Computed values

Compound  System  Theory  Remark  Result
amorphous Al₂O₃ with 7.2 × 10¹⁴ F atoms/cm²  reaction HfCl4 → HfCl3* + Cl* at a full inhibitor layer of aniline (bound by aniline → aniline*; 0.9 per nm²), A = 1.11 nm² per cell  rev-vdW-DF2//r2SCAN+rVV10  not checked against measurements; one patch of a glass that a learned potential made; the slab has a lower form  ETS relative to the separated reactants -0.87 eV; activation energy from the adsorbed state 0.23 eV; TS energy on the inhibited surface relative to that on the uninhibited surface, each at its best site 0.08 eV
Ru (0001), bare  reaction HfCl4 → HfCl3* + Cl* at a full inhibitor layer of CF3C2H4SH (bound by CF3C2H4SH → C3H4SF3* + ½ H2; 5.7 per nm²), A = 1.57 nm² per cell  rev-vdW-DF2//r2SCAN+rVV10  not checked against measurements; an inhibitor lifts off the surface, over an unknown barrier; includes a rearrangement of the surface; the inhibitors move aside, over an unknown barrier; the top may be a constrained point on the way into the layer  ETS relative to the separated reactants 3.01 eV; TS energy on the inhibited surface relative to that on the uninhibited surface, each at its best site 5.34 eV